Computed values

HSE06+D3(BJ) predicts that a sheet of LiCuBr2 (-0.5% uniaxial strain in its plane, at right angles to a shortest lattice vector) (remark: doubtful: the reference from which the result counts may be unsound) has a CBM depth below vacuum of 2.71 eV. DFT-HSE06 predicts that a 2D slab of cadmium fluoride has a CBM depth below vacuum of 4.42 eV. DFT-PBEsol gives a sheet of Ge3BiSb5Te12 a CBM depth below vacuum of 4.12 eV. DFT-PBEsol predicts that a 2D slab of TiSnS4 (+4.8% biaxial strain in its plane) has a CBM depth below vacuum of 6.35 eV. DFT-PBEsol predicts that a 2D slab of gallium(II) sulfide (on the lattice of GaSe) has a CBM depth below vacuum of 4.47 eV. DFT (LDA) gives a 2D slab of chromium triiodide a CBM depth below vacuum of 4.62 eV. DFT-PBEsol predicts that a 2D slab of Mo2Se2STe (remark: doubtful) has a CBM depth below vacuum of 3.61 eV. DFT-r2SCAN gives a 2D slab of ordered Sb2Se1.5Te1.5 (+4.5% biaxial strain in its plane) (remark: doubtful) a CBM depth below vacuum of 4.73 eV. rSCAN gives a 2D slab of MoSSe (+3% biaxial strain in its plane) (remark: doubtful) a CBM depth below vacuum of 4.41 eV. revTPSS predicts that a 2D slab of arsenic has a CBM depth below vacuum of 3.75 eV. DFT-PBE predicts that a 2D slab of tungsten diselenide has a CBM depth below vacuum of 3.55 eV. DFT-PBE gives a sheet of ZrSnS4 a CBM depth below vacuum of 6.22 eV. DFT-r2SCAN gives a 2D slab of tungsten disulfide (+4% biaxial strain in its plane) a CBM depth below vacuum of 4.68 eV. PBE+D3(BJ) predicts that a 2D slab of Sn3GeSSe7 (+1% biaxial strain in its plane) (remark: doubtful) has a CBM depth below vacuum of 5.60 eV. vdW-DF2 predicts that a 2D slab of ordered Sb2S1.5Se1.5 has a CBM depth below vacuum of 5.52 eV. PBE+D3(BJ) predicts that a 2D slab of AsSbSTe2 (remark: doubtful: the k-points may have missed a band edge, or a crossing of bands) has a CBM depth below vacuum of 5.00 eV. DFT-PBE gives a 2D slab of BiIn2SbTe6 (+1% uniaxial strain along a shortest lattice vector) (remark: doubtful) a CBM depth below vacuum of 5.17 eV. DFT-PBEsol predicts that a sheet of ZrHfS2Se2 has a CBM depth below vacuum of 5.23 eV. HSE06@PBE predicts that a 2D slab of HfZr2S6 (+3% uniaxial strain in its plane, at right angles to a shortest lattice vector) has a CBM depth below vacuum of 4.77 eV. DFT-PBEsol gives a 2D slab of SnBiSbTe4 a CBM depth below vacuum of 4.36 eV. DFT-PBE gives a 2D slab of lead(II) oxide a CBM depth below vacuum of 2.03 eV. HSE06@PBE gives a 2D slab of Al4TeSe2S (remark: doubtful) a CBM depth below vacuum of 3.53 eV. HSE06@PBE predicts that a 2D slab of BiInS3 has a CBM depth below vacuum of 4.55 eV. DFT-PBEsol gives a 2D slab of WSSe (-1.2% biaxial strain in its plane) (remark: doubtful) a CBM depth below vacuum of 3.99 eV. DFT-PBEsol gives a 2D slab of HfSn3S8 (-1% biaxial strain in its plane) a CBM depth below vacuum of 5.79 eV. DFT-PBE gives a 2D slab of bismuth oxyiodide (+3% uniaxial strain along a shortest lattice vector) a CBM depth below vacuum of 4.97 eV. DFT-HSE06 gives a 2D slab of CdSnBr6 a CBM depth below vacuum of 5.03 eV. LAK gives a 2D slab of indium monosulfide a CBM depth below vacuum of 4.35 eV. DFT-PBEsol gives a 2D slab of germanium monosulfide (on the lattice of GeSe) a CBM depth below vacuum of 3.60 eV. HSE06@PBE gives a 2D slab of CaZnCl4 (+3% biaxial strain in its plane) a CBM depth below vacuum of 3.61 eV. PBEsol+D3(BJ) predicts that a 2D slab of ordered Cd0.5Zn0.5F2 has a CBM depth below vacuum of 4.65 eV. DFT-PBEsol predicts that a 2D slab of molybdenum trioxide has a CBM depth below vacuum of 6.82 eV.